Task: estimate the r²SCAN result for Ag$_5$BiSe$_4$ [Immm, no. 71].
Answer: average net Bader charge per Ag atom 0.33 e, average net Bader charge per Bi atom 1.15 e and average net Bader charge per Se atom -0.70 e

Task: estimate the r2SCAN+rVV10 result for CsGdCdSe$_3$ [Cmcm, no. 63].
Answer: average net Bader charge per Cs atom 0.81 e, average net Bader charge per Gd atom 1.87 e, average net Bader charge per Cd atom 0.65 e and average net Bader charge per Se atom -1.11 e

Q: What does r2SCAN+U give for Ac$_3$CoO$_6$ [Cmc2$_1$, no. 36]?
A: The average net Bader charge per Co atom is 1.55 e, the average net Bader charge per Ac atom is 2.26 e and the average net Bader charge per O atom is -1.39 e.

Task: estimate the r2SCAN+rVV10 result for La$_2$OI$_3$ [C2/m, no. 12].
Answer: average net Bader charge per La atom 1.75 e, average net Bader charge per O atom -1.39 e and average net Bader charge per I atom -0.67 e